Simulation summary

crystal & symmetry & system & experimental value & method & remark & result \\
\hline
Nb2VRu3Si3 & Amm2 & - & - & SCAN & doubtful: it includes the strain energy of another functional's geometry & E_form -0.62 eV/atom \\
Pb3HfSn2O9 & P4/mmm & under an applied pressure of 10 GPa & - & PBE & - & lattice parameter along the a axis 4.065 angstrom; lattice parameter c 12.12 angstrom; crystal density 9.795 g/cm³; ⟨dNN⟩ 2.190 angstrom \\
MgCdW2O8 & P2 & [001] axis strained uniaxially by +2.4% & - & r2SCAN & - & lattice parameter along the a axis 4.821 angstrom; cell length b 5.764 angstrom; lattice parameter c 5.152 angstrom; crystal density 7.338 g/cm³; ⟨dNN⟩ 1.902 angstrom; mean strain normal to the load axis -0.794 % \\
Cd4SnSe4Te & R3m & - & - & PBE & - & lattice parameter along the a axis 4.152 angstrom; lattice parameter c 50.92 angstrom; crystal density 6.631 g/cm³; ⟨dNN⟩ 2.903 angstrom \\
Hf2ZrTiN4 & C2/m & +1.5% [001]/[010] shear strain & - & r2SCAN & - & density of states within about 0.2 eV of the Fermi energy 0.361 states/eV per atom; E(ε) − E(0) 1.349 meV atom⁻¹; τ_shear 2.555 GPa \\
Zr2NbV2Re & C2/m & - & - & PBEsol & - & distance from rhenium to the closest atom in its first coordination shell 2.600 angstrom; largest Re–ligand distance in the first coordination shell 2.627 angstrom \\
orthorhombic La2TiO5 & - & (001) in-plane biaxial strain of -1% & - & PET-MAD-S 1.6 (machine-learned potential) & - & E(ε) − E(0) 1.412 meV atom⁻¹; avg. in-plane stress (+ = tension) -1.399 GPa \\
2H-tungsten telluride & - & - & WTe2 (Pmn21): formation enthalpy = -38 kJ/mol (single crystal, 298.15 K, fluorine combustion calorimetry) & WC & doubtful: it includes the strain energy of another functional's geometry & E_form -0.10 eV/atom \\
In3GaSe3S & P3m1 & [11-20] axis strained uniaxially by +0.8% & - & PBE+D3(BJ) & - & electron effective mass 0.08 mₑ \\
eta-AuSn4 & Ccce & -2.25% biaxial strain in the (001) plane, other dimensions held & - & PBEsol & - & density of states within about 0.2 eV of the Fermi energy 0.417 states/eV per atom; avg. in-plane stress (+ = tension) -3.807 GPa \\
SrFe2P2 & I4/mmm & - & - & PBE & - & density of states within about 0.2 eV of the Fermi energy 0.526 states/eV per atom \\
ZrTi3O8 & Cm & at 10 GPa & - & PBE & - & largest O–ligand distance in the first coordination shell 2.143 angstrom; volume change -5.296 % \\
InGa2As2Bi & P3m1 & - & - & PBE & - & calculated bandgap 0.00 eV \\
TlMn6VO12 & C2/m & - & - & PBE+U & - & maximum spin magnetic moment on a single atom 3.960 μ_B \\
Li2PbO3 & Cmc21 & - & - & PBE & - & calculated bandgap 1.28 eV \\
In4SeS3 & P1 & - & - & r²SCAN+D4 & - & orientationally averaged effective hole mass (harmonic average) 0.382 mₑ \\